DFT results

Q: What does r²SCAN give for BaNi9P5 (P63/mmc)?
A: The reflectance at 450 nm is 46 %, the reflectance at 550 nm is 51 %, the reflectance at 633 nm is 53 % and the reflectance at 650 nm is 53 %.

Q: What does r²SCAN give for KOs2O6 (Fd-3m)?
A: The reflectance at 450 nm is 23 %, the reflectance at 550 nm is 23 %, the reflectance at 633 nm is 54 % and the reflectance at 650 nm is 61 %.

Task: estimate the r²SCAN result for Y2HfAl9 (P4/mmm).
Answer: reflectance at 450 nm 57 %, reflectance at 550 nm 57 %, reflectance at 633 nm 54 % and reflectance at 650 nm 53 %

Task: estimate the r²SCAN result for Ca2Pt3Ga (R-3m).
Answer: reflectance at 450 nm 52 %, reflectance at 550 nm 65 %, reflectance at 633 nm 68 % and reflectance at 650 nm 68 %

Q: What does r²SCAN give for Nb13Rh3 (Amm2)?
A: The reflectance at 450 nm is 60 %, the reflectance at 550 nm is 65 %, the reflectance at 633 nm is 68 % and the reflectance at 650 nm is 68 %.

Q: What does r²SCAN give for BaPd12Ge6 (R-3m)?
A: The reflectance at 450 nm is 45 %, the reflectance at 550 nm is 55 %, the reflectance at 633 nm is 53 % and the reflectance at 650 nm is 51 %.

Q: What does r²SCAN give for VCo8 (I4/mmm)?
A: The reflectance at 450 nm is 57 %, the reflectance at 550 nm is 62 %, the reflectance at 633 nm is 65 % and the reflectance at 650 nm is 66 %.

Task: estimate the r²SCAN result for Ni3AuBi8 (R-3).
Answer: reflectance at 450 nm 68 %, reflectance at 550 nm 68 %, reflectance at 633 nm 68 % and reflectance at 650 nm 69 %

Q: What does r²SCAN give for Sr5Pb3 (I4/mcm)?
A: The reflectance at 450 nm is 53 %, the reflectance at 550 nm is 55 %, the reflectance at 633 nm is 54 % and the reflectance at 650 nm is 53 %.

Task: estimate the r²SCAN result for Sc2PtAg (P4/mmm).
Answer: reflectance at 450 nm 23 %, reflectance at 550 nm 41 %, reflectance at 633 nm 58 % and reflectance at 650 nm 59 %

Task: estimate the r²SCAN result for La2YRh4Sn3 (P-4m2).
Answer: reflectance at 450 nm 51 %, reflectance at 550 nm 50 %, reflectance at 633 nm 46 % and reflectance at 650 nm 46 %

Task: estimate the r²SCAN result for Y4Au3In (P4/mmm).
Answer: reflectance at 450 nm 41 %, reflectance at 550 nm 42 %, reflectance at 633 nm 45 % and reflectance at 650 nm 45 %

Task: estimate the r²SCAN result for TiNi15Sn4 (P4/mmm).
Answer: reflectance at 450 nm 53 %, reflectance at 550 nm 62 %, reflectance at 633 nm 67 % and reflectance at 650 nm 68 %

Q: What does r²SCAN give for Y4Ir3Ge (Pmm2)?
A: The reflectance at 450 nm is 57 %, the reflectance at 550 nm is 56 %, the reflectance at 633 nm is 59 % and the reflectance at 650 nm is 59 %.

Q: What does r²SCAN give for TaVB2 (Amm2)?
A: The reflectance at 450 nm is 44 %, the reflectance at 550 nm is 48 %, the reflectance at 633 nm is 55 % and the reflectance at 650 nm is 56 %.

Q: What does r²SCAN give for TiTaMn2 (P4/mmm)?
A: The reflectance at 450 nm is 58 %, the reflectance at 550 nm is 56 %, the reflectance at 633 nm is 53 % and the reflectance at 650 nm is 52 %.

Q: What does r²SCAN give for La2NiGeN (P21/m)?
A: The reflectance at 450 nm is 36 %, the reflectance at 550 nm is 39 %, the reflectance at 633 nm is 38 % and the reflectance at 650 nm is 38 %.

Q: What does r²SCAN give for Ru2GaB (Cmcm)?
A: The reflectance at 450 nm is 52 %, the reflectance at 550 nm is 50 %, the reflectance at 633 nm is 53 % and the reflectance at 650 nm is 52 %.

Task: estimate the r²SCAN result for InTaS2 (P63/mmc).
Answer: reflectance at 450 nm 28 %, reflectance at 550 nm 33 %, reflectance at 633 nm 40 % and reflectance at 650 nm 37 %

Task: estimate the r²SCAN result for CaPd4Zn2 (Fmmm).
Answer: reflectance at 450 nm 53 %, reflectance at 550 nm 59 %, reflectance at 633 nm 59 % and reflectance at 650 nm 59 %

Task: estimate the r²SCAN result for CaWB4 (P6/mmm).
Answer: reflectance at 450 nm 42 %, reflectance at 550 nm 42 %, reflectance at 633 nm 48 % and reflectance at 650 nm 49 %

Q: What does r²SCAN give for Pt7ZnGe2 (I4/mmm)?
A: The reflectance at 450 nm is 61 %, the reflectance at 550 nm is 63 %, the reflectance at 633 nm is 62 % and the reflectance at 650 nm is 63 %.

Q: What does r²SCAN give for Mg8Cu (I4/mmm)?
A: The reflectance at 450 nm is 89 %, the reflectance at 550 nm is 89 %, the reflectance at 633 nm is 88 % and the reflectance at 650 nm is 88 %.

Task: estimate the r²SCAN result for Cu7Ag (Cmmm).
Answer: reflectance at 450 nm 57 %, reflectance at 550 nm 66 %, reflectance at 633 nm 72 % and reflectance at 650 nm 75 %

Q: What does r²SCAN give for ordered LaZnIn0.5Ga0.5 (P3m1)?
A: The reflectance at 450 nm is 62 %, the reflectance at 550 nm is 54 %, the reflectance at 633 nm is 55 % and the reflectance at 650 nm is 56 %.

Task: estimate the r²SCAN result for SrPtGeSi (Cmcm).
Answer: reflectance at 450 nm 42 %, reflectance at 550 nm 41 %, reflectance at 633 nm 45 % and reflectance at 650 nm 47 %

Q: What does r²SCAN give for LaRh6SiSb3 (P-6m2)?
A: The reflectance at 450 nm is 52 %, the reflectance at 550 nm is 54 %, the reflectance at 633 nm is 51 % and the reflectance at 650 nm is 51 %.

Q: What does r²SCAN give for Ta5GaGe2 (I4/mcm)?
A: The reflectance at 450 nm is 48 %, the reflectance at 550 nm is 52 %, the reflectance at 633 nm is 52 % and the reflectance at 650 nm is 52 %.

Task: estimate the r²SCAN result for ScAg2Au (Pmmn).
Answer: reflectance at 450 nm 44 %, reflectance at 550 nm 53 %, reflectance at 633 nm 53 % and reflectance at 650 nm 52 %

Task: estimate the r²SCAN result for SrMg2Al9 (R-3m).
Answer: reflectance at 450 nm 78 %, reflectance at 550 nm 77 %, reflectance at 633 nm 77 % and reflectance at 650 nm 77 %

Q: What does r²SCAN give for Ti4Ge2CN (P-3m1)?
A: The reflectance at 450 nm is 47 %, the reflectance at 550 nm is 51 %, the reflectance at 633 nm is 50 % and the reflectance at 650 nm is 50 %.

Task: estimate the r²SCAN result for Fe6NiIr (Cmmm).
Answer: reflectance at 450 nm 53 %, reflectance at 550 nm 55 %, reflectance at 633 nm 56 % and reflectance at 650 nm 57 %